Calculated properties

InTe (P63/mmc), temperature: 600, bands: hse06, doping: 19
functional: r2SCAN's bands fitted to HSE06's (with spin-orbit coupling)
band gap of the bands used, in HSE06 with spin-orbit coupling, negative for an overlap: 0.70 eV

BaMg5Ga3 (Cmcm)
functional: r2SCAN meta-GGA
formation energy: -0.26 eV/atom